TASK gives a threefold-coordinated Si atom with one dangling bond and three C neighbours, near the interface between SiO₂ and the polar (0001) and (000-1) faces of 4H-SiC (model no. 3) (0.7 Å into the 4H-SiC from interface 1, the Si face, (0001), of 4H-SiC against SiO2) (remark: one site in one model; the same calculation in HSE06 failed its lab check) a thermodynamic transition level ε(+1/0) relative to the 4H-SiC valence band maximum of 1.19 eV and a thermodynamic transition level ε(0/-1) relative to the 4H-SiC valence band maximum of 2.63 eV.